Calculated properties

- transition state of the gas-phase ligand exchange IrF6 + SiH3N(CH3)2 → Ir(N(CH3)2)F5 + SiH3F, on the S = 1/2 spin surface: ωB97X-D3(BJ) Ir···F separation in the bond undergoing cleavage 2.09 angstrom, breaking-bond Ir-F MBO 0.41, Si···N separation in the bond undergoing cleavage 1.99 angstrom, breaking-bond Si-N MBO 0.62, distance between the Ir and N atoms of the bond being made 2.13 angstrom, Mayer's bond order for the nascent iridium-nitrogen bond 0.73
- gaseous IrF⁺, quartet, cation of: iridium monofluoride: ωB97X-D3(BJ) R_Ir–F 1.811 angstrom